DFT results

ZrPtCoAl (F-43m) by r2SCAN (remark: not the ground state) → computed electronic band gap 0.00 eV
low quartz (SiO2) by PBE0@PBE → computed electronic band gap 8.44 eV; vs experiment: band gap = 9.0 eV (quartz, approximate)
CoMo (Pm-3m) by PBEsol (remark: not the ground state) → computed electronic band gap 0.00 eV
Zn3SSeTe (No. 8) by PBEsol → computed electronic band gap 1.06 eV
ordered Ge2.5Si0.5N4 (No. 166) by HSE06 → computed electronic band gap 3.49 eV
LiSn2Cl5 (P1) by evGW0@r²SCAN → computed electronic band gap 4.03 eV
Sr2ZrO3F2 (P4/nmm) by HSE06 → computed electronic band gap 5.18 eV
intermetallic MgZr2Rh (No. 99), +1% axial strain in the [110] direction by optB88-vdW → computed electronic band gap 0.00 eV
intermetallic ZnPtSn (No. 216) by r2SCAN → computed electronic band gap 0.00 eV
BaCu2Ni (R3m) by HSE06 → computed electronic band gap 0.00 eV
molybdenum telluride (MoTe2) (No. 187), (0001) biaxial strain, ε_∥ = +3%, ε_⊥ = 0 by RS-DDH → computed electronic band gap 1.06 eV; vs experiment: unstrained MoTe2 (phase not stated): band gap = 1.0 eV (layer-type structure)
intermetallic Ba2CuAl (No. 160) by HSE06 → computed electronic band gap 0.00 eV
lead zirconium niobium oxide (Pb2ZrNbO6) (No. 160) by SOGGA → computed electronic band gap 0.00 eV
copper zinc gallium telluride (CuZn2GaTe4) (No. 121) by LDA → computed electronic band gap 0.48 eV
PbLa2SnO6 (R3) by B1WC → computed electronic band gap 3.79 eV
InHCl (No. 71) by HSE06 → computed electronic band gap 3.13 eV
GeSi5 (No. 44) by sX-LDA → computed electronic band gap 0.78 eV
ScGaZnO4 (R3m), +1.5% biaxial strain in the (0001) plane by HSE06 → computed electronic band gap 4.25 eV
intermetallic Sr5Ga (No. 123), lattice parameters set to Ca5Ga values by HSE06 → computed electronic band gap 0.00 eV
intermetallic Ti2Nb2Ru (No. 166) by HISS → computed electronic band gap 0.00 eV
titanium selenide (Ti2Se3) (No. 167), (0001) biaxial strain, ε_∥ = +1%, ε_⊥ = 0 by BLYP → computed electronic band gap 0.00 eV
zirconium tungsten silicide (ZrW2Si6) (No. 21) by HSE06 → computed electronic band gap 0.00 eV
intermetallic Hf2V3Ni (No. 166), lattice parameters set to Ta2V3Ni values by HSE06 → computed electronic band gap 0.00 eV
barium magnesium aluminum arsenide (Ba2MgAl2As4) (No. 12) by mBJ → computed electronic band gap 0.79 eV